| compound | space group | case | functional | remark | result |
|---|---|---|---|---|---|
| a-In–Ga–Zn–O with cation ratio In:Ga:Zn = 1:2:1 | - | In atom (with a share of the trapped electrons; neighbours O at 2.10, 2.16, 2.28 and 2.45 Å; nearest metal Ga at 2.55 Å; 4.36 Å from the defect) at an O vacancy holding one H (charge -1; as H on metal; the missing O was bonded to 1 In, 1 Ga and 1 Zn; nearest metals In at 2.0 Å, Zn at 2.1 Å, Ga at 2.6 Å, Ga at 3.2 Å and Zn at 3.5 Å) | HSE06 ΔSCF on r2SCAN geometries | not checked against measurements; a learned potential made the glass; metals trap two of the electrons, and in HSE06 such forms are almost never as stable as charge +1; includes a lasting rearrangement of the glass; without the cell's charged background, about 0.2 eV higher per unit of positive charge | In 3d binding energy relative to the average for indium in the defect-free film -0.44 eV |
| amorphous InGaZnO4 (a-InGaZnO4) | - | In atom (neighbours O at 2.00, 2.05, 2.09 and 2.21 Å; nearest metal Zn at 2.96 Å; 2.36 Å from the defect) at an O vacancy (charge +2; the missing O was bonded to 3 In and 1 Zn; nearest metals In at 2.2 Å, Zn at 2.3 Å, In at 2.4 Å, In at 2.6 Å and Ga at 3.1 Å) | HSE06 ΔSCF on r2SCAN geometries | not checked against measurements; a learned potential made the glass; without the cell's charged background, about 0.2 eV higher per unit of positive charge | In 3d binding energy relative to the average for indium in the defect-free film 0.74 eV |
| bixbyite In2O3 | - | P atom occupying an In lattice site, charge +2, on the In site with 6 O at 2.13 to 2.23 Å, atom: In with 6 O at 2.08 to 2.60 Å, 3.8 Å from the defect | r2SCAN ΔSCF | such values missed their lab check, which had only other elements | In 3d core-level shift relative to the same site in the perfect crystal 0.98 eV; ΔEB(In 3d) relative to the perfect-crystal In site average 0.99 eV; initial-state contribution to the In 3d core-level shift relative to the same site in the perfect crystal 1.00 eV; final-state contribution to the In 3d core-level shift relative to the same site in the perfect crystal -0.02 eV |
| a-InGaO (In:Ga = 2:1) | - | In atom (with a share of the trapped electrons; neighbours O at 2.05, 2.09, 2.15 and 2.23 Å; nearest metal In at 2.91 Å; 2.16 Å from the defect) at an O vacancy holding one H (charge -1; as H on metal; the missing O was bonded to 3 In and 1 Ga; nearest metals In at 1.7 Å, Ga at 2.2 Å, In at 2.2 Å, Ga at 2.5 Å and Ga at 3.5 Å) | HSE06 ΔSCF on r2SCAN geometries | not checked against measurements; a learned potential made the glass; metals trap two of the electrons, and in HSE06 such forms are almost never as stable as charge +1; without the cell's charged background, about 0.2 eV higher per unit of positive charge | In 3d binding energy relative to the average for indium in the defect-free film -0.43 eV |
| a-In–Ga–Zn–O with cation ratio In:Ga:Zn = 3:1:1 | - | In atom (neighbours O at 2.00, 2.05, 2.08 and 2.14 Å; nearest metal Zn at 2.86 Å; 2.61 Å from the defect) at interstitial H (charge +1; as a hydroxyl; nearest metals In at 2.6 Å, In at 2.7 Å, In at 2.8 Å, Ga at 2.8 Å and In at 3.0 Å) | HSE06 ΔSCF on r2SCAN geometries | not checked against measurements; a learned potential made the glass; without the cell's charged background, about 0.2 eV higher per unit of positive charge | In 3d binding energy relative to the average for indium in the defect-free film 0.42 eV |
| a-In–Ga–Zn–O with cation ratio In:Ga:Zn = 2:2:1 | - | In atom (with a share of the trapped electrons; neighbours O at 2.10, 2.12, 2.32 and 2.40 Å; nearest metal In at 2.77 Å; 2.47 Å from the defect) at interstitial H (charge -1; as a hydroxyl; nearest metals In at 2.5 Å, In at 2.7 Å, Ga at 2.8 Å, In at 2.8 Å and In at 2.9 Å) | HSE06 ΔSCF on r2SCAN geometries | not checked against measurements; a learned potential made the glass; metals trap two of the electrons, and in HSE06 such forms are almost never as stable as charge +1; without the cell's charged background, about 0.2 eV higher per unit of positive charge | In 3d binding energy relative to the average for indium in the defect-free film -0.37 eV |
| amorphous In-Ga-Zn oxide (In:Ga:Zn = 10:1:1) | - | In atom (with a share of the trapped electrons; neighbours O at 2.08, 2.17, 2.19 and 2.20 Å; nearest metal In at 2.92 Å; 2.45 Å from the defect) at an O vacancy holding one H (charge -1; as H on metal; the missing O was bonded to 4 In; nearest metals In at 2.2 Å, In at 2.4 Å, In at 2.5 Å, In at 2.6 Å and In at 2.6 Å) | LAK ΔSCF on r2SCAN geometries | not checked against measurements; a learned potential made the glass; it may ionize in a larger cell; metals trap two of the electrons, and in HSE06 such forms are almost never as stable as charge +1; without the cell's charged background, about 0.2 eV higher per unit of positive charge | In 3d binding energy relative to the average for indium in the defect-free film -0.33 eV |
| a-In–Ga–Zn–O with cation ratio In:Ga:Zn = 4:2:3 | - | In atom (with a share of the trapped electrons; neighbours O at 2.15, 2.16, 2.16, 2.27 and 2.52 Å; nearest metal In at 3.09 Å; 1.73 Å from the defect) at an O vacancy (charge 0; the missing O was bonded to 3 In and 1 Zn; nearest metals In at 1.7 Å, In at 2.1 Å, Zn at 2.4 Å, In at 2.7 Å and Zn at 3.1 Å) | HSE06 ΔSCF on r2SCAN geometries | not checked against measurements; a learned potential made the glass; it may ionize in a larger cell | In 3d binding energy relative to the average for indium in the defect-free film -0.73 eV |
| diamond cubic Si | Fd-3m | In on Si's site next to interstitial Si, charge +1, atom: In with 5 Si at 2.42 to 2.72 Å, part of the defect | HSE06 ΔSCF on r2SCAN geometries | such values missed their lab check, which had only other elements; one k-point can split like atoms by about 0.3 eV | In 3d XPS chemical shift vs. In on the Si site (q = -1) 1.68 eV |
| a-In–Ga–Zn–O with cation ratio In:Ga:Zn = 3:1:2 | - | In atom (with a share of the trapped electrons; neighbours O at 2.07, 2.13, 2.27 and 2.34 Å; nearest metal In at 2.97 Å; 1.72 Å from the defect) at an O vacancy (charge 0; the missing O was bonded to 4 In; nearest metals In at 1.7 Å, In at 2.1 Å, In at 2.2 Å, In at 2.4 Å and Ga at 3.4 Å) | HSE06 ΔSCF on r2SCAN geometries | not checked against measurements; a learned potential made the glass; includes a lasting rearrangement of the glass | In 3d binding energy relative to the average for indium in the defect-free film -0.75 eV |
| a-In–Ga–Zn–O with cation ratio In:Ga:Zn = 2:1:1 | - | nearest metal to an H on metal at an O vacancy holding one H (charge +1) | r2SCAN ΔSCF | not checked against measurements; a learned potential made the glass; without the cell's charged background, about 0.2 eV higher per unit of positive charge; some sites include a lasting rearrangement of the glass | ΔEB(In 3d) relative to the In average in the defect-free film (mean of 7 sites where the atom is In) 0.17 eV; minimum In 3d core-level shift (CLS) across 7 In sites, referenced to the mean In binding energy in the defect-free film -0.11 eV; highest In 3d core-level shift among 7 In sites, relative to the mean In 3d binding energy of the defect-free film 0.35 eV; ΔEB(Zn 2p) relative to the Zn average in the defect-free film (mean of 6 sites where the atom is Zn) 0.42 eV; minimum Zn 2p core-level shift (CLS) across 6 Zn sites, referenced to the mean Zn binding energy in the defect-free film 0.18 eV; highest Zn 2p core-level shift among 6 Zn sites, relative to the mean Zn 2p binding energy of the defect-free film 0.83 eV |
| a-In–Ga–Zn–O with cation ratio In:Ga:Zn = 1:1:2 | - | In atom (neighbours O at 2.15, 2.20, 2.20, 2.21, 2.22 and 2.54 Å; nearest metal Zn at 3.08 Å), undefected host, quenched structure no. 6 | HSE06 ΔSCF on r2SCAN geometries | not checked against measurements; a learned potential made the glass | In 3d binding energy relative to the average for indium in the defect-free film 0.17 eV |
| amorphous In-Ga-Zn oxide (In:Ga:Zn = 5:1:3) | - | In atom (with a share of the trapped electrons; neighbours O at 2.12, 2.33 and 2.40 Å; H at 2.43 Å; nearest metal In at 2.84 Å; 1.89 Å from the defect) at an O vacancy holding one H (charge -1; as H on metal; the missing O was bonded to 3 In and 1 Zn; nearest metals In at 1.9 Å, Zn at 2.3 Å, In at 2.3 Å, In at 2.5 Å and In at 3.7 Å) | LAK ΔSCF on r2SCAN geometries | not checked against measurements; a learned potential made the glass; it may ionize in a larger cell; metals trap two of the electrons, and in HSE06 such forms are almost never as stable as charge +1; without the cell's charged background, about 0.2 eV higher per unit of positive charge | In 3d binding energy relative to the average for indium in the defect-free film -0.33 eV |
| a-InGaO (In:Ga = 1:1) | - | In atom (neighbours O at 2.06, 2.09, 2.12, 2.15 and 2.39 Å; nearest metal In at 3.29 Å; 2.2 Å from the defect) at an O vacancy (charge +2; the missing O was bonded to 2 In and 1 Ga; nearest metals In at 2.2 Å, In at 2.2 Å, Ga at 2.3 Å, Ga at 3.5 Å and Ga at 3.5 Å) | r2SCAN ΔSCF | not checked against measurements; a learned potential made the glass; without the cell's charged background, about 0.2 eV higher per unit of positive charge | In 3d binding energy relative to the average for indium in the defect-free film 0.66 eV |
| InP | - | O interstitial defect, charge 0, atom: In with 1 O at 2.09 Å and 3 P at 2.52 to 2.53 Å, 2.1 Å from the defect | PBEsol ΔSCF on r2SCAN geometries | such values missed their lab check, which had only other elements; one k-point can split like atoms by about 0.3 eV | In 3d core-level shift relative to the perfect crystal -0.04 eV |